First-principles data

We ran PBEsol on TiNbMoAl [P4mm] and found that its cell volume per atom is 16 Å³/atom.